First-principles data

Ga3P2Sb (space group I-4m2) / RPBE / elastic stiffness coefficient c33 97.15 GPa / elastic stiffness coefficient c44 46.87 GPa / ν_VRH 0.231 / hardness (Vickers, empirical estimate) 5.890 GPa / polycrystalline longitudinal sound velocity 5.022 km s⁻¹ / transverse wave speed cT in a polycrystalline solid 2.970 km s⁻¹
Be (beryllium) (space group P63/mmc) / GGA-PBEsol / elastic stiffness coefficient c33 380.3 GPa / elastic stiffness coefficient c44 165.4 GPa / ν_VRH 0.053 / polycrystalline longitudinal sound velocity 13.27 km s⁻¹ / transverse wave speed cT in a polycrystalline solid 9.118 km s⁻¹ / θD from elastic constants 1487 K; vs lab value: C33 336.4 GPa (single crystal, 298 K, adiabatic), C44 162.5 GPa (hcp, single crystal), Poisson's ratio 0.08, longitudinal speed of sound 12890 m/s (293 K), transverse speed of sound 8.97 km/s (polycrystal, sintered), Debye temperature 1000 K (hexagonal, mean characteristic temperature)
ordered MgS0.5Se0.5 (space group P3m1) / GGA-PBEsol / elastic stiffness coefficient c33 73.37 GPa / elastic stiffness coefficient c44 15.29 GPa / ν_VRH 0.361 / polycrystalline longitudinal sound velocity 5.205 km s⁻¹ / transverse wave speed cT in a polycrystalline solid 2.426 km s⁻¹ / θD from elastic constants 281.0 K
Mg2PdZn (space group P4/mmm) / GGA-PBEsol / elastic stiffness coefficient c33 90.81 GPa / elastic stiffness coefficient c44 63.36 GPa
ordered AlP0.5As0.5 (space group R3m) / PBE+D4 / elastic stiffness coefficient c33 159.0 GPa / elastic stiffness coefficient c44 39.70 GPa / ν_VRH 0.262 / hardness (Vickers, empirical estimate) 6.817 GPa / polycrystalline longitudinal sound velocity 6.739 km s⁻¹ / transverse wave speed cT in a polycrystalline solid 3.826 km s⁻¹
Tl2Te5 (space group I4/m) / GGA-PBE / elastic stiffness coefficient c33 34.87 GPa / elastic stiffness coefficient c44 3.19 GPa / ν_VRH 0.235 / polycrystalline longitudinal sound velocity 1.732 km s⁻¹ / transverse wave speed cT in a polycrystalline solid 1.019 km s⁻¹ / θD from elastic constants 100.5 K
InGa3Te4 (space group P3m1) / PBE+D3(BJ) / elastic stiffness coefficient c33 33.32 GPa / elastic stiffness coefficient c44 11.68 GPa / ν_VRH 0.240
SrMg2N2 (space group P4mm) / AM05 / elastic stiffness coefficient c33 140.2 GPa / elastic stiffness coefficient c44 8.96 GPa / ν_VRH 0.315
KLaZr2O6 (space group P4/mmm) / GGA-PBEsol / elastic stiffness coefficient c33 348.4 GPa / elastic stiffness coefficient c44 68.27 GPa / ν_VRH 0.279 / polycrystalline longitudinal sound velocity 7.201 km s⁻¹ / transverse wave speed cT in a polycrystalline solid 3.986 km s⁻¹ / θD from elastic constants 549.6 K
BTaO4 (space group I41/amd) / GGA-PBEsol / elastic stiffness coefficient c33 647.9 GPa / elastic stiffness coefficient c44 162.7 GPa / ν_VRH 0.262 / polycrystalline longitudinal sound velocity 7.984 km s⁻¹ / transverse wave speed cT in a polycrystalline solid 4.536 km s⁻¹ / θD from elastic constants 726.4 K
YSc2AlN4 (space group I4/mmm) / GGA-PBEsol / elastic stiffness coefficient c33 438.9 GPa / elastic stiffness coefficient c44 146.8 GPa
Al3AsSb2 (space group P3m1) / PBEsol+D3 / elastic stiffness coefficient c33 118.3 GPa / elastic stiffness coefficient c44 27.61 GPa
cristobalite-type boron phosphate / r²SCAN / elastic stiffness coefficient c33 177.8 GPa / elastic stiffness coefficient c44 70.39 GPa / ν_VRH 0.118 / polycrystalline longitudinal sound velocity 7.386 km s⁻¹ / transverse wave speed cT in a polycrystalline solid 4.860 km s⁻¹ / θD from elastic constants 723.3 K
CuInS2 (copper indium sulfide) (space group P63/mmc) / r2SCAN+D4 / elastic stiffness coefficient c33 233.9 GPa / elastic stiffness coefficient c44 2.01 GPa / ν_VRH 0.406
WZ indium phosphide / GGA-PBEsol / elastic stiffness coefficient c33 130.4 GPa / elastic stiffness coefficient c44 26.36 GPa
wurtzite AlN (space group P63mc) / PW91 / elastic stiffness coefficient c33 357.7 GPa / elastic stiffness coefficient c44 111.6 GPa / ν_VRH 0.244 / hardness (Vickers, empirical estimate) 18.29 GPa / polycrystalline longitudinal sound velocity 10.60 km s⁻¹ / transverse wave speed cT in a polycrystalline solid 6.163 km s⁻¹; vs lab value: C33 389 GPa, C44 125 GPa (wurtzite, 298 K), Poisson's ratio 0.25 (ceramic, 298 K), microindentation hardness 12 GPa (hexagonal), longitudinal speed of sound 10.45 km/s (ceramic, sintered, 4-6 um grains, 1-2% voids), transverse speed of sound 6.27 km/s (typical polycrystalline ceramic, density 3.23 g/cm3)
LaYO3 (lanthanum yttrium oxide) (space group P3m1) / LDA / elastic stiffness coefficient c33 165.7 GPa / elastic stiffness coefficient c44 79.51 GPa / ν_VRH 0.361 / polycrystalline longitudinal sound velocity 5.651 km s⁻¹ / transverse wave speed cT in a polycrystalline solid 2.634 km s⁻¹ / θD from elastic constants 363.4 K
HfO2 (space group P42/nmc) / WC / elastic stiffness coefficient c33 332.9 GPa / elastic stiffness coefficient c44 18.47 GPa / ν_VRH 0.357; vs lab value: HfO2 (phase not stated): Poisson's ratio 0.25 (bulk value)
YAl2N3 (space group P-3m1) / GGA-PBE / elastic stiffness coefficient c33 478.1 GPa / elastic stiffness coefficient c44 121.5 GPa / ν_VRH 0.253 / polycrystalline longitudinal sound velocity 8.586 km s⁻¹ / transverse wave speed cT in a polycrystalline solid 4.935 km s⁻¹ / θD from elastic constants 744.8 K
InSc2N3 (space group P-3m1) / GGA-PBEsol / elastic stiffness coefficient c33 384.9 GPa / elastic stiffness coefficient c44 102.3 GPa
ordered Ge0.5Si0.5S2 (space group I-4) / GGA-PBEsol / elastic stiffness coefficient c33 44.20 GPa / elastic stiffness coefficient c44 28.74 GPa / ν_VRH 0.219 / polycrystalline longitudinal sound velocity 4.062 km s⁻¹ / transverse wave speed cT in a polycrystalline solid 2.438 km s⁻¹ / θD from elastic constants 284.3 K
Li5ZrNAs2 (space group P4/mmm) / r²SCAN / elastic stiffness coefficient c33 214.7 GPa / elastic stiffness coefficient c44 37.65 GPa / ν_VRH 0.210 / polycrystalline longitudinal sound velocity 6.062 km s⁻¹ / transverse wave speed cT in a polycrystalline solid 3.674 km s⁻¹ / θD from elastic constants 487.5 K
ordered Ge0.5Si0.5O2 (space group P-421m) / r2SCAN+D3(BJ)-ATM / elastic stiffness coefficient c33 680.9 GPa / elastic stiffness coefficient c44 201.0 GPa
InZn4As3 (space group P4/mmm) / GGA-PBEsol / elastic stiffness coefficient c33 72.00 GPa / elastic stiffness coefficient c44 7.33 GPa / ν_VRH 0.363 / polycrystalline longitudinal sound velocity 3.129 km s⁻¹ / transverse wave speed cT in a polycrystalline solid 1.451 km s⁻¹ / θD from elastic constants 178.5 K